Computed values

A Ga atom (neighbours O at 1.80, 1.86 and 1.87 Å; H at 1.60 Å; nearest metal In at 2.95 Å; 1.6 Å from the defect) at interstitial H (charge -1; as H on metal; nearest metals Ga at 1.6 Å, Zn at 1.8 Å, Zn at 2.9 Å, Zn at 3.2 Å and Zn at 3.3 Å) in InGaZnO4 (amorphous) was studied in LAK ΔSCF on r2SCAN geometries (remark: not checked against measurements; a learned potential made the glass; the structure isn't a minimum in HSE06; usually not the lowest form at this charge; without the cell's charged background, about 0.2 eV higher per unit of positive charge), where its EB(Ga 2p) − ⟨EB(Ga 2p, defect-free film)⟩ equals -0.05 eV.
Within r2SCAN ΔSCF, the N_O-Ga_i complex in beta-gallium oxide (charge 0, on the O site with 3 Ga at 1.84 to 1.94 Å, atom: Ga with 3 O at 1.88 to 2.15 Å, 1 N at 1.93 Å and 1 Ga at 2.23 Å, part of the defect) (remark: such values missed their lab check, which had only other elements) is found to have a Ga 2p core-level binding energy shift relative to the average over Ga sites in the perfect crystal of -0.91 eV, a Ga 2p initial-state CLS vs. site-averaged Ga in the defect-free host of -0.17 eV and a final-state term of the Ga 2p CLS (referenced to the mean of all Ga sites in the defect-free bulk) of -0.74 eV.
Within r2SCAN ΔSCF, a Ga atom (neighbours O at 1.80, 1.83, 1.87 and 1.93 Å; nearest metal Ga at 3.05 Å; 2.4 Å from the defect) at interstitial H (charge +1; as a hydroxyl; nearest metals Ga at 2.4 Å, Zn at 2.6 Å, In at 2.7 Å, Ga at 2.8 Å and In at 2.9 Å) in In-Ga-Zn oxide (amorphous, 2:2:1 metal atomic ratio) (remark: not checked against measurements; a learned potential made the glass; without the cell's charged background, about 0.2 eV higher per unit of positive charge) is found to have an EB(Ga 2p) − ⟨EB(Ga 2p, defect-free film)⟩ of 0.31 eV.
P on N's site next to a vacancy of N in wurtzite GaN (P63mc) (charge +3, atom: Ga with 2 N at 1.85 Å and 1 P at 2.17 Å, 2.2 Å from the defect) was studied in PBEsol ΔSCF on r2SCAN geometries (remark: such values missed their lab check, which had only other elements), where its Ga 2p XPS chemical shift relative to the defect-free host equals 1.65 eV.